Calculated properties

Within r2SCAN+rVV10//rev-vdW-DF2, the reaction Rh(EtCp)* + H* → Rh* + EtCpH* on Rh(211) (EtCpH: 1-ethylcyclopentadiene) (remark: the same calculation in rev-vdW-DF2 missed its lab check; the saddle is only one stage's, and another may be higher; DFT didn't follow the whole path; the saddle is mainly another motion than the bond's breaking; the slab's lower magnetic state isn't used) is found to have an energy barrier measured from the isolated adsorbed reactants of 1.19 eV.
Within DD-r2SCAN, the point defect $\mathrm{V_{O}}$ in monoclinic IGZO (space group P2/m) (cations ordered, O site, first shell of 3 In + 1 Zn with mean distance 2.12 Å, m$_{tot}$ = 0 μB at q = +2 and 1 μB at q = +1, metastable (not lowest-energy) state at q = +2) (remark: one charge is never the lowest (negative U); from an extrapolated curve; such values missed their lab check) is found to have a ΔE$_{rel}$ at q = +1, initial geometry q = +2 of 0.90 eV and a HR factor, q = +1, starting at the q = +2 geometry of 37.
Within LAK, NbPS (space group Immm) (r2SCAN structure, axes a < b < c) is found to have an average Fermi velocity of 3.69 ×10⁵ m/s.
Within r²SCAN, $\mathrm{H_{i}}$–$\mathrm{C_{Si}}$ in beta-silicon nitride (M$_{tot}$ = 1 μ_B at q = 0, M$_{tot}$ = 0 μ_B at q = -1, metastable state at q = -1) (remark: one charge is never the lowest (negative U); it has rearranged away from the named sites; this method missed its lab check) is found to have an acceptor ionization energy (-/0) of 3.16 eV and a (-/0) CTL below the CBM of 1.82 eV.
The band of the rock of CH3 bonded to Si (mixed with the antisymmetric Si-C stretch of CH3 bonded to Si; the 2nd highest in wavenumber of 3 such; 6 modes per cell) on amorphous SiO$_2$ with surface trimethylsilyloxy (2.1 nm⁻²) and OH (2.1 nm⁻²) species (cell area 1.5 nm²) was studied in PBEsol (remark: not checked against measurements; one small patch, and a learned potential made the glass; rough, from few k-points), where its per-cell infrared absorption intensity summed over x and y in the surface plane equals 220 km/mol.
Within CCSD(T)//ωB97X-D3(BJ), dissociative ionization of gas-phase SbOBr by electron impact to give SbBr⁺ + O + 2e⁻ (remark: not checked against measurements) is found to have a thermochemical threshold at 0 K of 12.71 eV.
an intermediate of the gas-phase ligand exchange Rh(cod)Cp + AlCl3 → Rh(cod)Cl + AlCpCl2 (singlet, with both the old and the new bonds; cod: 1,5-cyclooctadiene) was studied in ωB97X-D3(BJ), where its relative entropy at 298 K and 1 bar (vs. separated reactants) equals -179.8 J/(mol K) and its total Hirshfeld charge of the reactant 1 fragment equals 0.25 e.
Within HSE06-D3(BJ)//r2SCAN+rVV10, the etch step *SnF + HF(g) → *SnF-F + H (on 1 O) (HF splitting its H-F bond) on fluorinated rutile SnO2(110), with 4.7 terminal F and 4.7 bridging F per nm² (1.29 nm² cell) (remark: not checked against measurements; sensitive to the slab's thickness) is found to have an adsorption energy ΔE$_{ads}$ of the unreacted species (more negative = more strongly bound) of -0.38 eV and a ΔE (separated reactants → product) of 1.29 eV.
Within r2SCAN+rVV10, the reaction Hf(NMe2)4 → C8H23HfN4* + H* (by C-H scission; Hf(NMe2)4 = tetrakis(dimethylamido)hafnium) at a full inhibitor layer of HCOOH (bound by HCOOH → CHO2* + ½ H2; 7.4 per nm²), less one molecule per cell, on clean tungsten (110) surface (1.48 nm² supercell) is found to have a reacting C-H distance at the transition state of 1.97 Å, a reacting H-W distance at the transition state of 1.82 Å and a reacting C-W distance at the transition state of 3.11 Å.
Within PBEsol, a 5-atom Cu cluster on Ru(0001), with a full layer of H in fcc hollows (no reaction with the surface) (remark: the same calculation in r2SCAN+rVV10 missed its lab check) is found to have an energy of the heaped or upright form less the flat-lying form of 0.15 eV.
the gas-phase ion-pair formation e⁻ + Si(NH3) → Si⁻ + NH3⁺ + e⁻ was studied in r2SCAN-D4//ωB97X-D3(BJ) (remark: not checked against measurements), where its thermochemical threshold at 0 K equals 9.50 eV.
dissociation of adsorbed HCHO into CH$_2$* and O* on Al-terminated θ-CuAl$_2$(001) was studied in optB88-vdW//rev-vdW-DF2 (remark: not checked against measurements), where its energy of reaction with all species adsorbed separately equals -1.73 eV.
An O atom (bonded to 2 Si at 1.65 to 1.70 Å and 1 Hf at 2.18 Å; 4.4 Å into the amorphous HfSiO4 from the interface) in a stack of HfSiO$_4$/Si(001) was studied in PBEsol ΔSCF on HSE06 geometries (remark: atoms' shifts narrowly missed their lab check; one small model of the interface), where its O 1s binding energy shift relative to the average inside the amorphous HfSiO$_4$ equals 1.57 eV, its initial-state ΔBE(O 1s) vs. mean line in the a-HfSiO$_4$ interior equals 1.29 eV and its final-state contribution to the O 1s core-level shift relative to the mean line inside the amorphous HfSiO$_4$ equals 0.28 eV.
Within r2SCAN-D4//ωB97X-D3(BJ), gaseous P(CF3)3 (name: tris(trifluoromethyl)phosphine) (remark: this method's mean absolute error is over its lab check's limit) is found to have a vertical ionization energy of 11.11 eV.
Within r²SCAN, an O atom (bonded to 1 Ga and 2 Zn; 2.72 Å from the defect) at an O vacancy holding one H (charge +1; as H on metal; the missing O was bonded to 2 Ga and 2 Zn; nearest metals Ga at 1.7 Å, Zn at 2.5 Å, Zn at 2.7 Å, Zn at 3.4 Å and Ga at 3.6 Å) in amorphous Ga-Zn mixed oxide with a molar Ga-to-Zn ratio of 1:2 (remark: such values missed their lab check; a learned potential made the glass; includes a lasting rearrangement of the glass) is found to have a ¹⁷O C_Q of 5.10 MHz and a quadrupolar asymmetry parameter η$_Q$ of 0.64.
scission of SiF$_2$I* into SiFI* and F* on the (100) face of the δ phase of Ni$_2$Si terminated by Ni (axes b < a < c) was studied in rev-vdW-DF2, where its Si-F separation at the saddle point for the dissociating bond equals 2.47 Å, its magnitude of the imaginary vibrational wavenumber at the saddle point, slab kept rigid equals 88 1/cm, its Bader charge on the adsorbate in the transition state (net) equals -0.52 e and its ZPE difference between transition state and initial state equals -0.03 eV.
the decomposition of adsorbed HF to F and H adatoms over Ru/Si-terminated RuSi(110) (CsCl prototype) was studied in rev-vdW-DF2 (remark: not checked against measurements), where its energy of reaction with all species adsorbed separately equals -0.85 eV.
Within rev-vdW-DF2, atomic N adsorbed on Ir(111) precovered with 3.9 C per nm² (1.03 nm² cell) (remark: the search may have missed a lower arrangement of the layer) is found to have a Bader charge on the adsorbate (net) of -0.70 e, an adsorption-induced work function shift Δφ of 0.09 eV and an ω$_{max}$ of the adsorbate (harmonic) of 585 1/cm.
Within r2SCAN+rVV10, the polar Pca2₁ phase of HfO$_2$ with 18.8 cat.% Nd and compensating vacancies on 4.69% of O sites (fully relaxed, one Hf$_{26}$Nd$_6$O$_{61}$ special quasirandom structure (SQS), single-domain, x_1 along the long axis and x_3 along P, with P referenced to fluorite) (remark: the polar phase is strongly distorted) is found to have a clamped-ion piezoelectric constant e33 of 0.40 C/m², an e33^int of -1.21 C/m² and a clamped-ion component C33 of the elastic tensor of 414 GPa.
Within PBE0-D3(BJ)//ωB97X-D3(BJ), the gas-phase dissociative electron attachment e⁻ + GeH2F2 → GeH2F⁻ + F (remark: not checked against measurements) is found to have a thermochemical threshold at 0 K of 3.39 eV.
Within ωB97M-V//r2SCAN+rVV10, the reaction Hf* + 4 F* + 2 CH4(g) → Hf vacancy + HfF2(CH3)2(g) + 2 HF(g) at a top Hf atom (originally bonded to 6 F) on non-crystalline HfF$_4$ (1.39 nm² surface cell) (remark: r2SCAN+rVV10 missed its lab check on which materials etch; one site of one small amorphous model) is found to have an overall energy of reaction per atom etched of 7.61 eV.
Within PBEsol + Landauer transport, Al solute at the Σ5(001) twist GB in bcc Mo (dopant on Mo site, 2.01 dopant atoms/nm²) (remark: the same calculation in r2SCAN missed its lab check on pure metals' clean boundaries; may not be converged) is found to have an increase in resistance-area product over the clean boundary of 0.050 fΩ m², a specific resistance (resistance × area) of 1.12 fΩ m², an average reflection probability R of 58.8 % and an area-normalized Landauer conductance of 0.5245 ×10¹⁵ S/m².
the isolated neutral Tc–Cd diatomic system (most stable electronic state found within the spin-unrestricted approach) was studied in scalar-relativistic r2SCAN, where its ⟨S^2⟩ at 0.8 Å separation equals 3.76, its ⟨S^2⟩ at 0.9 Å separation equals 3.76, its ⟨S^2⟩ at 1 Å separation equals 3.76, its ⟨S^2⟩ at 1.1 Å separation equals 3.76, its ⟨S^2⟩ at 1.2 Å separation equals 3.76 and its ⟨S^2⟩ at 1.3 Å separation equals 3.75.
monolayer penta-PdSe$_2$ (free-standing) containing Co_Pd was studied in r2SCAN+rVV10 (remark: such values missed their lab check), where its acceptor ionization energy (-/0) equals 1.90 eV, its (-/0) CTL below the CBM equals -0.29 eV and its CTL (0/-1) w.r.t. vacuum equals -3.72 eV.